Q: What does harmonic transition-state theory on rev-vdW-DF2 give for the reaction (CH3)3CNH2* → CH3C(CH2)(CH3)NH2* + H* on Mo(110) precovered with 10.7 O per nm² (1.12 nm² cell) (remark: this method missed its lab check on clean surfaces' barriers; the layer has a lower arrangement that the search missed; the layer rearranges into a higher form than its reference, and a lower one may exist; may be too fast, as any rise to the separated fragments isn't counted)?
A: The log10 kf(200 °C) in s⁻¹ is 3.0, the log10 kf(300 °C) in s⁻¹ is 4.6 and the log10 kf(400 °C) in s⁻¹ is 5.8.

Task: estimate the harmonic transition-state theory on RPBE//rev-vdW-DF2 result for CH₃CHCHC* dissociation to CH₃CCHC* + H* on the CoSi₂(110) surface exposing both Co and Si.
Answer: log10 kf(200 °C) in s⁻¹ 6.1, log10 kf(300 °C) in s⁻¹ 7.3, log10 kf(400 °C) in s⁻¹ 8.1 and log10 of the reverse rate constant in s⁻¹ at 300 °C, per site at unit coverages 9.1

Q: What does harmonic transition-state theory on optB88-vdW//rev-vdW-DF2 give for the elementary step Ru(acac)3* → Ru(CH₃C(O)CHC(CH₂)O)(acac)2* + H* on Ru(10-15) with 1.2 acac nm⁻² preadsorbed (1.69 nm² cell, acac: acetylacetonate) (remark: the same calculation in rev-vdW-DF2 missed its lab check on clean surfaces' barriers; may be too fast, as any rise to the separated fragments isn't counted)?
A: The log10 kf(200 °C) in s⁻¹ is 10.0, the log10 kf(300 °C) in s⁻¹ is 10.5, the log10 kf(400 °C) in s⁻¹ is 10.9 and the decadic logarithm of the reactive sticking coefficient at 300 °C in the absence of blocking by the layer is 0.0.

Task: estimate the harmonic transition-state theory on rev-vdW-DF2 result for CH₄* dissociation to CH₃* + H* at the (100) surface of rhodium (remark: this method missed its lab check on barriers).
Answer: log10 kf(200 °C) in s⁻¹ 7.2, log10 kf(300 °C) in s⁻¹ 7.8, log10 kf(400 °C) in s⁻¹ 8.3, log10 of the reverse rate constant in s⁻¹ at 300 °C, per site at unit coverages 8.3 and base-10 logarithm of the reactive sticking coefficient at 300 °C -3.3